Simulation summary

1. amorphous In-Ga oxide (In:Ga = 1:1), Ga atom (bonded to 6 O at 1.87 to 2.33 Å), defect-free, quenched sample 4: r2SCAN with semicore states (remark: such values missed their lab check; a learned potential made the glass; the sign means little, as η is near 1) ⁷¹Ga NMR quadrupolar coupling parameter C_Q 16.3 MHz
2. Re solute at the Σ17 (530)[001] symmetrical tilt GB in bcc Mo, areal solute density 1/0.87 nm⁻²: RPBE (remark: only its sign in r2SCAN was checked against measurements) Rice-Wang change in work of separation per solute atom, solute left in its as-cleaved position (negative if embrittling) 0.46 eV